Computed values

Ni3CoRh12 (P4/mmm) was studied in GGA-PBEsol, where its elastic constant C13 equals 199.0 GPa, its elastic constant C33 equals 403.2 GPa, its elastic constant C44 equals 177.1 GPa, its largest spin moment on one atom equals 1.849 μB and its Poisson's ratio (Hill average) equals 0.274.
Within GGA-PBEsol, Cd3BeMg2Te6 (P3m1) is found to have an elastic constant C13 of 29.17 GPa, an elastic constant C33 of 74.57 GPa, an elastic constant C44 of 12.04 GPa and a Poisson's ratio (Hill average) of 0.349.
Within GGA-PBEsol, ZnNiRhV (P4mm) is found to have an elastic constant C13 of 180.7 GPa, an elastic constant C33 of 237.0 GPa, an elastic constant C44 of 122.9 GPa, a Poisson's ratio (Hill average) of 0.331, a longitudinal speed of sound in a polycrystal of 5.748 km/s and a transverse speed of sound in a polycrystal of 2.892 km/s.
Au2BrI (P42cm) was studied in rVV10, where its elastic constant C13 equals 17.76 GPa, its elastic constant C33 equals 28.30 GPa, its elastic constant C44 equals 8.53 GPa and its Poisson's ratio (Hill average) equals 0.348.
Within GGA-PBEsol, Cs5HBr4 (I4/mmm) is found to have an elastic constant C13 of 3.34 GPa, an elastic constant C33 of 27.72 GPa, an elastic constant C44 of 3.21 GPa, a Poisson's ratio (Hill average) of 0.291, a longitudinal speed of sound in a polycrystal of 2.298 km/s and a transverse speed of sound in a polycrystal of 1.248 km/s.
Within GGA-PBEsol, CdTlAsBr6 (P312) is found to have an elastic constant C13 of 13.43 GPa, an elastic constant C33 of 16.09 GPa, an elastic constant C44 of 7.85 GPa, a Poisson's ratio (Hill average) of 0.339, a longitudinal speed of sound in a polycrystal of 2.309 km/s and a transverse speed of sound in a polycrystal of 1.141 km/s.
HgScCsF6 (P312) was studied in GGA-PBEsol, where its elastic constant C13 equals 16.17 GPa, its elastic constant C33 equals 23.15 GPa, its elastic constant C44 equals 9.03 GPa and its Poisson's ratio (Hill average) equals 0.357.
AlGaSb2 (I-42d) was studied in GGA-PBEsol, where its elastic constant C13 equals 38.78 GPa, its elastic constant C33 equals 80.93 GPa, its elastic constant C44 equals 38.33 GPa, its Poisson's ratio (Hill average) equals 0.260, its Vickers hardness (empirical estimate) equals 4.552 GPa and its longitudinal speed of sound in a polycrystal equals 4.361 km/s. Experimentally, Al0.5Ga0.5Sb (alloy, F-43m) has a Knoop hardness of 335 kgf/mm² (polycrystal).
Ag2MgGeS4 (I-4) was studied in GGA-PBEsol, where its elastic constant C13 equals 57.15 GPa, its elastic constant C33 equals 78.78 GPa, its elastic constant C44 equals 21.97 GPa, its Poisson's ratio (Hill average) equals 0.377, its longitudinal speed of sound in a polycrystal equals 4.564 km/s and its transverse speed of sound in a polycrystal equals 2.029 km/s.
Within GGA-PBEsol, Rh2TaMg (I4/mmm) is found to have an elastic constant C13 of 180.8 GPa, an elastic constant C33 of 269.3 GPa, an elastic constant C44 of 100.7 GPa, a Poisson's ratio (Hill average) of 0.330, a longitudinal speed of sound in a polycrystal of 5.231 km/s and a transverse speed of sound in a polycrystal of 2.638 km/s.
Zr2VSe6 (R-3) was studied in rVV10, where its elastic constant C13 equals 18.28 GPa, its elastic constant C33 equals 45.35 GPa, its elastic constant C44 equals 11.39 GPa, its largest spin moment on one atom equals 1.295 μB and its Poisson's ratio (Hill average) equals 0.270.
TaTi2Sb (P4/mmm) was studied in GGA-PBEsol, where its elastic constant C13 equals 89.10 GPa, its elastic constant C33 equals 289.6 GPa, its elastic constant C44 equals 86.53 GPa, its Poisson's ratio (Hill average) equals 0.271, its longitudinal speed of sound in a polycrystal equals 5.207 km/s and its transverse speed of sound in a polycrystal equals 2.919 km/s.